Simulation summary

Be1 Co2 Fe1 Si2 (space group #65) | r2SCAN | enthalpy of formation -0.35 eV/atom